DFT results

DD-PBE0 on HSE06 geometries gives a H interstitial (H<sub>i</sub>) in monoclinic zirconia (charge 0, spin 1/2, about C1 symmetry, nucleus: Zr with 7 O at 2.13 to 2.26 Å and 1 H at 2.36 Å, with the most spin) (remark: not checked against measurements; this charge is never the stable one) a quadrupolar coupling constant of ⁹¹Zr of -13.4 MHz.